Calculated properties

- borophosphosilicate glass with three B and two P to 14 Si (modelled as Si28B6P4O75), one Cl2 molecule, at one cell's bottleneck, in a ring of 5 Si, 1 B, 1 P and 7 O atoms, centred 2.19 Å from the nearest atom of the undisturbed glass, closest contact Cl to B 2.56 Å: rev-vdW-DF2 on r²SCAN+rVV10 geometries (remark: not checked against measurements; the glass is a bond-switching model) permeation barrier (highest point on the lowest-barrier path through the glass, relative to the free gas) 1.23 eV, energy barrier for diffusion along the easiest path through the glass (highest point minus lowest-energy site) 1.59 eV
- Ir growth on Ir(211) by thermal ALD, half-cycle A: IrF₆, half-cycle B: N₂H₄, doses: 10 Pa for 2 s then 100 Pa for 10 s, with 5 s purges: a mean-field microkinetic model on r²SCAN+rVV10//rev-vdW-DF2 (worse than guessing on published processes) (remark: this model missed its lab check; every site acts as a step edge in the model; no growth of Ir; that may be false, as this functional puts deposition too far uphill; a gap in growth may be false, as a full layer can jam in the model) net Ir deposition per ALD cycle at 100 °C -0.011 atoms/nm²
- BF(a) + H(a) → HF(a) + B(a) on Ru(0001): RPBE//rev-vdW-DF2 (remark: not checked against measurements) energy change of the surface reaction, each species adsorbed on its own 2.08 eV
- amorphous In₂O₃, O atom (bonded to 3 In; 3.59 Å from the defect) at an O vacancy holding two H (charge +2; as one H on metal and a hydroxyl; the missing O was bonded to 4 In; nearest metals In at 2.0 Å, In at 2.1 Å, In at 2.7 Å, In at 2.8 Å and In at 3.8 Å): HSE06 on r²SCAN geometries (remark: such values missed their lab check; a learned potential made the glass) ¹⁷O QCC (C_Q) 5.82 MHz
- AlMe3 adsorbed on Ge(100)-(2×1), with one SH and one H on each dimer, and every SH on the same side of the row, coverage 0.78 per nm², reacted: split into AlC2H7S (with SH from the surface, unbound) and CH3 (on Ge), 1 Al-C bond opened: ωB97M-V//r²SCAN+rVV10 (remark: not checked against measurements; counts from the monomer, though the vapour can be largely dimers; other products may be lower) energy of reactive adsorption from the gas phase, negative for exothermic adsorption -1.05 eV
- P at the Mo(110)/β-Si₃N₄(0001) coincidence interface, substituting for Mo 1.1 Å from the interface plane, one solute atom per 1.05 nm², matched at 15:2 surface cells, rotated by 19.5°, Si3N4 strained by 3.6% and 1.5%: r2SCAN meta-GGA (remark: not checked against measurements; an idealized interface, with no sites tried inside the Si3N4) E_seg vs. substitutional solute in bulk Mo (E_seg < 0: segregation favored) -1.11 eV
- wurtzite GaN(0001) film sandwiched between two Ir(111) electrodes under short-circuit boundary conditions, 8 cation planes thick, fcc Ir strained to fit the film, abrupt single-domain model: HSE06 band edges on the r²SCAN+rVV10 line-up (remark: this method missed its lab check; in GaN, electron barriers came out too high and hole barriers too low) electron barrier height for polarization directed away from the interface 1.46 eV, electron SBH at the interface on the head side of the polarization vector 2.02 eV, p-type Schottky barrier with polarisation pointing away from the interface 1.79 eV, hole barrier Φh at the interface with positive bound polarization charge 1.23 eV
- F_O in amorphous In-Ga oxide (In:Ga = 2:1), at an O site originally bonded to Ga at 1.87 Å, Ga at 1.92 Å, In at 2.24 Å, Fermi level at the conduction band minimum, against ½F2 and ½O2: HSE06 hybrid DFT (remark: a learned potential made the glass; not checked against measurements; one site in one model; may include the glass's own relaxation; includes a lasting rearrangement of the glass) formation energy in charge state -1 0.05 eV
- amorphous InGaZnO₄ with a low mass density of 5.53 g cm⁻³, O atom (bonded to 1 Ga and 2 Zn; 2.79 Å from the defect) at an O vacancy holding one H (charge +1; as H on metal; the missing O was bonded to 1 In and 2 Ga; nearest metals Ga at 1.8 Å, Ga at 1.8 Å, In at 2.2 Å, Zn at 3.4 Å and In at 3.4 Å): r2SCAN meta-GGA (remark: not checked against measurements; a learned potential made the glass; without the cell's charged background, about 0.2 eV higher per unit of positive charge; with the core hole its sign may differ) O 1s BE shift (initial state only) vs. mean O BE of the defect-free film 0.15 eV, O 1s binding energy shift without final-state effects, relative to the same atom in the absence of the defect 0.26 eV
- interstitial F in amorphous In-Ga oxide (In:Ga = 3:1), at a site where it rests at charge -1 as a fluoride ion, with F bonded to In at 2.13 Å, In at 2.22 Å, Ga at 2.33 Å, Fermi level at the conduction band minimum, against ½F2: HISS (remark: a learned potential made the glass; not checked against measurements; one site in one model) formation energy in charge state -1 -3.45 eV
- layered hexagonal GaN co-doped with 4.17 cat% Mg and 4.17 cat% Si, held flat, stress-free, one quasi-random Ga44Mg2Si2N48 cell: GGA-PBEsol (remark: not checked against measurements) lattice constant a 3.309 Å, lattice constant c 4.674 Å
- OH-terminated amorphous HfO₂ (6.7 OH nm⁻²), reaction O-H* + HfI4 → O-HfI3* + HI at a full inhibitor layer of (dimethylamino)trimethylsilane (bound by SiMe3(NMe2) + H* → SiC3H9* + C2H7N; 2.5 per nm²), 1.19 nm² cell: r²SCAN+rVV10 (remark: one patch of a glass that a learned potential made) r‡(H–I) for the reacting atoms 1.87 Å, r‡(Hf–O) for the reacting atoms 1.91 Å, r‡(O–H) for the reacting atoms 1.34 Å, r‡(Hf–I) for the reacting atoms 3.93 Å